Simulation summary

TiN(100) (clean surface), pyrrole adsorbed, cell footprint 1.16 nm², gas pressure set to 10 Pa by transition-state theory on rev-vdW-DF2//r2SCAN+rVV10 (remark: not checked against measurements) → log10 of the equilibrium site occupancy (fraction of sites) by the intact molecule at 250 °C, neglecting reactions -6.3
amorphous SiO2 surface bearing 4.1 OH groups per nm², ZrCl4 adsorbed, cell footprint 1.45 nm², gas pressure set to 10 Pa by transition-state theory on r2SCAN+rVV10 (remark: not checked against measurements; one patch of a glass that a learned potential made; the slab has a lower form) → log10 of the equilibrium site occupancy (fraction of sites) by the intact molecule at 250 °C, neglecting reactions -1.7
bare copper(111), (cyclopentadienyl)tris(dimethylamido)hafnium adsorbed on a full inhibitor layer of trichloro(propyl)silane (bound by Si(nPr)Cl3 → SiC3H7Cl2* + Cl*; 2.0 per nm²), less one molecule per cell,, cell footprint 1.48 nm², gas pressure set to 10 Pa by transition-state theory on r2SCAN+rVV10 (remark: not checked against measurements; the inhibitors move aside, over an unknown barrier; with estimated vibrations) → log10 of the equilibrium site occupancy (fraction of sites) by the intact molecule at 250 °C, neglecting reactions -1.5
amorphous MoO3 with 4.1 OH per nm² (a model of molybdenum's native oxide), HfCl4 adsorbed, 1.46 nm² cell, gas at 10 Pa by transition-state theory on optB88-vdW//r2SCAN+rVV10 (remark: not checked against measurements; one patch of a glass that a learned potential made) → log10 of the equilibrium site occupancy (fraction of sites) by the intact molecule at 250 °C, neglecting reactions -3.8
bare ruthenium(0001), bis(ethylcyclopentadienyl)ruthenium adsorbed on a full inhibitor layer of methanesulfonic acid (bound by MeSO3H → CH3SO3* + ½ H2; 5.7 per nm²), less one molecule per cell,, cell footprint 1.57 nm², gas pressure set to 10 Pa by transition-state theory on r2SCAN+rVV10 (remark: not checked against measurements; with estimated vibrations) → log10 of the equilibrium site occupancy (fraction of sites) by the intact molecule at 250 °C, neglecting reactions -6.9
amorphous Si3N4, surface groups: 4.3 NH2/nm² + 4.3 NH/nm², HfCl4 adsorbed on a full inhibitor layer of benzoic acid (bound by PhCOOH + NH2* → C7H5O2* + NH3; 4.3 per nm²), less one molecule per cell,, cell footprint 1.16 nm², gas pressure set to 10 Pa by transition-state theory on HSE06-D3(BJ)//r2SCAN+rVV10 (remark: not checked against measurements; one patch of a glass that a learned potential made; the slab has a lower form; with estimated vibrations) → log10 of the equilibrium site occupancy (fraction of sites) by the intact molecule at 250 °C, neglecting reactions -6.1
bare tungsten(110), bis(diethylamino)silane adsorbed on a full inhibitor layer of aniline (bound by aniline → C6H6N* + ½ H2; 2.0 per nm²), less one molecule per cell,, cell footprint 1.48 nm², gas pressure set to 10 Pa by transition-state theory on optB88-vdW//r2SCAN+rVV10 (remark: not checked against measurements; with estimated vibrations) → log10 of the equilibrium site occupancy (fraction of sites) by the intact molecule at 250 °C, neglecting reactions 0.0
amorphous Al2O3 with 7.2 OH per nm², HfCl4 adsorbed on a full inhibitor layer of acetic acid (bound by AcOH + OH* → C2H3O2* + H2O; 5.4 per nm²), 1.11 nm² cell, gas at 10 Pa by transition-state theory on rev-vdW-DF2//r2SCAN+rVV10 (remark: not checked against measurements; one patch of a glass that a learned potential made; the reference layer relaxed to a lower form; the slab has a lower form; with estimated vibrations) → log10 of the equilibrium site occupancy (fraction of sites) by the intact molecule at 250 °C, neglecting reactions -1.0
amorphous HfO2 surface bearing 6.7 OH groups per nm², tetrakis(tert-butoxo)hafnium adsorbed on a full inhibitor layer of (dimethylamino)trimethylsilane (bound by SiMe3(NMe2) + H* → SiC3H9* + C2H7N; 2.5 per nm²), less one molecule per cell,, cell footprint 1.19 nm², gas pressure set to 10 Pa by transition-state theory on rev-vdW-DF2//r2SCAN+rVV10 (remark: not checked against measurements; crowded by its periodic images; one patch of a glass that a learned potential made; with estimated vibrations) → log10 of the equilibrium site occupancy (fraction of sites) by the intact molecule at 250 °C, neglecting reactions -7.3